Simulation summary

Formula & Case & Functional & Remark & Charge state stable throughout the band gap of In0.5Ga0.5As [e] \\
\hline
near-interface arsenic vacancy at the Al2O3/In0.5Ga0.5As(001) interface with cation termination & 4.9 Å into In0.5Ga0.5As from interface 1 (cation-terminated top (001) face of In0.5Ga0.5As, in contact with Al2O3) & r2SCAN & one site in one model; shallow levels aren't counted; includes a wider rearrangement of the stack & 1 \\
interface-adjacent H interstitial at the coherent In0.5Ga0.5As/InP(001) heterointerface & 3.1 Å into In0.5Ga0.5As off interface 1, relaxed to 1 As bond(s) at charge +1 and to 1 Ga bond(s) at charge -1 & HISS & one site in one model; shallow levels aren't counted & 1 \\